Calculated properties

1. Fe2Co2PdNi in Cm: DFT-LDA (remark: doubtful) density of states within about 0.2 eV of the Fermi level 0.927 states/eV per atom, spin polarisation near the Fermi level -63.21 %
2. hexagonal Ni2In in P63/mmc: DFT (PBEsol) density of states within about 0.2 eV of the Fermi level 0.668 states/eV per atom
3. 1T-TiTe2 in P-3m1: PBE+D3(BJ) density of states within about 0.2 eV of the Fermi level 0.475 states/eV per atom, mean Fermi velocity 4.594 10⁵ m/s, shear modulus (Hill average) 27.67 GPa, Young's modulus (Hill average) 68.05 GPa, elastic constant C11 89.27 GPa, elastic constant C12 24.04 GPa
4. Ta2Nb2C3 in I4/mmm: DFT (PBEsol) density of states within about 0.2 eV of the Fermi level 0.392 states/eV per atom
5. LaGaGe in P-6m2: LAK (remark: doubtful) density of states within about 0.2 eV of the Fermi level 0.213 states/eV per atom
6. 1T-palladium diselenide: rVV10 density of states within about 0.2 eV of the Fermi level 0.447 states/eV per atom, energy relative to the Pbca structure -19.55 meV/atom
7. NiGeC in F-43m, lattice fixed to that of NiSiC: DFT (PBEsol) density of states within about 0.2 eV of the Fermi level 0.324 states/eV per atom, mean Fermi velocity 5.428 10⁵ m/s, largest spin moment on one atom 0.000 μB
8. L12 Fe3Pd in Pm-3m: DFT (PBE) density of states within about 0.2 eV of the Fermi level 1.086 states/eV per atom, mean Fermi velocity 3.191 10⁵ m/s, spin polarisation near the Fermi level -67.72 %, largest spin moment on one atom 2.699 μB